Q: What does DFT (PBEsol) give for Vac_O⁰ (next to 4 Cd and 1 Sn) in monoclinic Cd₄HfSnO₈ in No. 10 (supercell of 28 atoms)?
A: The calculated maximum bandgap in the neighbourhood of the Fermi energy is 0.398 eV and the calculated ε(lowest unoccupied) − ε(highest occupied) is 0.398 eV.

Q: What does PBEsol+SOC give for V substituting for Hf (site 1 of 2) in Pb3Hf2TiO9 in P3m1 (1 in 4)?
A: The total magnetization of the cell is 0.999 μB, the highest spin magnetic moment among all atomic sites is 0.898 μB and the highest atom-resolved orbital moment m_L in absolute value is 0.012 μB.

Q: What does DFT (PBEsol) give for Mn substituting for Mo in MoIr3 in P63/mmc (1 in 6)?
A: The electronic DOS in a window of about ±0.4 eV centered on the Fermi energy is 0.619 states/eV per atom, the near-E_F spin polarization is 16.39 %, the total magnetization of the cell is 3.578 μB and the highest spin magnetic moment among all atomic sites is 3.160 μB.

Q: What does r2SCAN meta-GGA give for half-Heusler MnRhSb(1 1 0) (4.2 Å slab)?
A: The electronic DOS in a window of about ±0.2 eV centered on the Fermi energy is 0.556 states/eV per atom, the near-E_F spin polarization is -22.56 % and the highest spin magnetic moment among all atomic sites is 4.203 μB.

Task: estimate the DFT (PBEsol) result for orthorhombic Na₂PtS₂(0 1 0) in No. 71 (9.9 Å slab).
Answer: surface energy σ 0.52 J m-2

Task: estimate the r2SCAN meta-GGA result for a (100) thin film of FeIrB (≈8-Å-thick layer with the outermost Fe substituted by Ru, indices in the ordered crystal's lattice basis).
Answer: work function φ 4.89 eV

Task: estimate the DFT-LDA result for Hf_Sr in tetragonal SrAuIn₂Ge in No. 107 (substituted fraction x = 1/5).
Answer: electronic DOS in a window of about ±0.4 eV centered on the Fermi energy 0.375 states/eV per atom

Q: What does r2SCAN meta-GGA give for rhombohedral BaRhPd₂Ga₄ in No. 166?
A: The cell parameter a is 4.263 Å and the c-axis length is 29.48 Å.

Q: What does DFT (PBEsol) give for orthorhombic ordered PbSe₀.₈Te₀.₂ in No. 71?
A: The minimum optical phonon frequency ω_min at the Γ point (imaginary modes negative) is 21.07 cm^-1.

Q: What does r2SCAN+SOC give for Ru_Ir (11-fold site) in rhombohedral Mg₂Ta₂Ir₃ in No. 166 (substituted fraction x = 1/12) (remark: doubtful: it includes the strain energy of another functional's geometry)?
A: The ΔE_sub is 0.86 eV.

Q: What does PET-OMat-S (machine-learned potential) give for monoclinic CoPdNi(1 0 0) in No. 12 (15.9 Å slab)?
A: The surface energy σ is 1.75 J m-2.

Task: estimate the HISS+SOC result for monoclinic CsKO(0 0 1) in No. 12 (13.5 Å slab).
Answer: ionization energy 2.70 eV

Q: What does DFT (PBEsol) give for orthorhombic Sr₂Zn₃O₅ in No. 71?
A: The v_t (polycrystal) is 3.060 km s⁻¹ and the Debye temperature from elastic constants is 435.6 K.

Q: What does HSE06 hybrid DFT give for the (110) surface of ScAu2Zn in Fm-3m (4.6 Å film)?
A: The electronic DOS in a window of about ±0.2 eV centered on the Fermi energy is 0.462 states/eV per atom.

Task: estimate the vdW-DF-cx result for Ga13Si2Al5B5As25 in Cm (middle pair) (remark: doubtful: it includes the strain energy of another functional's geometry).
Answer: energy of the pair relative to the two isolated defects 0.288 eV

Task: estimate the MS-B86bl result for rhombohedral Hg₂Zn₃Se₄Te in No. 160 (remark: doubtful: it includes the strain energy of another functional's geometry).
Answer: enthalpy of formation -0.38 eV atom⁻¹

Q: What does r2SCAN meta-GGA give for the (110) surface of Co7Pt3 in C2/m (14.0 Å film)?
A: The work function φ is 4.50 eV.

Q: What does r2SCAN meta-GGA give for W4Re3MoSn4 in Amm2?
A: The atomic volume is 18.3 A^3/atom.

Q: What does DFT (PBEsol) give for orthorhombic Ta₃C₂N in No. 40?
A: The enthalpy of formation is -0.58 eV atom⁻¹.

Q: What does r2SCAN meta-GGA give for the (110) surface of MgNiSi in Pnma (10.1 Å film)?
A: The work function φ is 4.25 eV.

Task: estimate the HISS result for monoclinic CdSn₆ZnO₈ in No. 6.
Answer: electronic DOS in a window of about ±0.4 eV centered on the Fermi energy 0.093 states/eV per atom

Q: What does HSE03 give for monoclinic K₂SrZn₂Se₂S₂ in No. 8?
A: The calculated energy band gap is 2.53 eV.

Task: estimate the r2SCAN meta-GGA result for W_Mo in monoclinic VMoSb₄ in No. 8 (substituted fraction x = 1/6).
Answer: electronic DOS in a window of about ±0.4 eV centered on the Fermi energy 0.478 states/eV per atom

Q: What does PBEsol+SOC give for Ta_Zr in cubic magnesium hexafluorozirconate (substituted fraction x = 1/4)?
A: The total magnetization of the cell is 0.990 μB, the highest spin magnetic moment among all atomic sites is 0.764 μB and the highest atom-resolved orbital moment m_L in absolute value is 0.703 μB.